Calculated properties

According to r²SCAN, triclinic NbZnLaBaO<sub>6</sub> in P1 has a distance to the next valence band of 0.09 eV.

At the r²SCAN level, tetragonal Cu<sub>2</sub>CaF<sub>8</sub> in I422 shows a distance to the next valence band of 0.00 eV.

At the r2SCAN+rVV10 level, NbOF3 in P42/mnm shows a distance to the next valence band of 0.00 eV.

At the r2SCAN+rVV10 level, triclinic SnThLi<sub>2</sub>Br<sub>8</sub> in P-1 shows a distance to the next valence band of 0.84 eV.

According to r2SCAN+rVV10, triclinic C<sub>4</sub>H<sub>10</sub>K<sub>2</sub>O<sub>12</sub>P<sub>4</sub>Zn<sub>2</sub> in P-1 has a distance to the next valence band of 0.00 eV.

According to r2SCAN+rVV10, monoclinic CH<sub>7</sub>N<sub>3</sub>O<sub>4</sub>S in P2<sub>1</sub>/c has a distance to the next valence band of 0.00 eV.

At the r²SCAN level, Na2CS3 in C2/c shows a distance to the next valence band of 0.18 eV.

At the r²SCAN level, orthorhombic NbUKO<sub>6</sub> in Pnma shows a distance to the next valence band of 0.00 eV.

At the r²SCAN level, monoclinic AcBaF<sub>5</sub> in C2/c shows a distance to the next valence band of 0.09 eV.

At the r²SCAN level, CaCO<sub>3</sub>-IIIb shows a distance to the next valence band of 0.15 eV.

According to r2SCAN+rVV10, tetragonal VLi<sub>2</sub>NaSe<sub>4</sub> in I-42m has a distance to the next valence band of 0.22 eV.

According to r²SCAN, monoclinic TiNa<sub>2</sub>Te<sub>3</sub>O<sub>12</sub> in C2/m has a distance to the next valence band of 0.11 eV.

At the r2SCAN+rVV10 level, TlPb2InCl8 in P2/m shows a distance to the next valence band of 0.37 eV.

According to r²SCAN, trigonal RbK3(SeO4)2 in P-3m1, No. 164 has a distance to the next valence band of 0.00 eV.

According to r²SCAN, cubic Na<sub>3</sub>SbS<sub>4</sub> in I-43m has a distance to the next valence band of 0.00 eV.

At the r2SCAN+rVV10 level, LaPSe in Pnma shows a distance to the next valence band of 0.00 eV.

At the r²SCAN level, calcite LuBO<sub>3</sub> shows a distance to the next valence band of 0.39 eV.

At the r2SCAN+rVV10 level, triclinic C<sub>12</sub>H<sub>17</sub>NO<sub>2</sub>S<sub>4</sub> in P-1 shows a distance to the next valence band of 0.00 eV.

According to r²SCAN, Sr2ScVO6 in Fm-3m has a distance to the next valence band of 0.00 eV.

According to r²SCAN, orthorhombic TaGaZn<sub>2</sub>N<sub>4</sub> in Pmn2<sub>1</sub> has a distance to the next valence band of 0.00 eV.

According to r2SCAN+rVV10, triclinic C<sub>15</sub>H<sub>12</sub>FN<sub>3</sub>O<sub>2</sub> in P-1 has a distance to the next valence band of 0.09 eV.

According to r²SCAN, LaYO2Te in I4mm has a distance to the next valence band of 0.94 eV.

At the r2SCAN+rVV10 level, monoclinic (C<sub>3</sub>H<sub>6</sub>O)(Br<sub>2</sub>) in C2/c shows a distance to the next valence band of 0.04 eV.

According to r²SCAN, TlAlW2O8 in P-3m1 has a distance to the next valence band of 0.03 eV.

According to r²SCAN, cubic Sr<sub>2</sub>LiIO<sub>6</sub> in Fm-3m has a distance to the next valence band of 0.00 eV.

At the r2SCAN+rVV10 level, Rb2SnBr2F4 in I4/mmm shows a distance to the next valence band of 0.00 eV.

According to r²SCAN, orthorhombic Er<sub>3</sub>B<sub>5</sub>O<sub>12</sub> in Pmna has a distance to the next valence band of 0.00 eV.

According to r²SCAN, rhombohedral Lu<sub>2</sub>CaK<sub>7</sub>B<sub>15</sub>O<sub>30</sub> in R32 has a distance to the next valence band of 0.00 eV.

According to r2SCAN+rVV10, rhombohedral InTlICl in R3m has a distance to the next valence band of 1.61 eV.

According to r²SCAN, K3Na2TlF6 in C2/m has a distance to the next valence band of 2.01 eV.

According to r2SCAN+rVV10, trigonal NaRbCsP in P-3m1 has a distance to the next valence band of 0.00 eV.

According to r2SCAN+rVV10, cubic SnLi<sub>6</sub>I<sub>8</sub> in Fm-3m has a distance to the next valence band of 1.10 eV.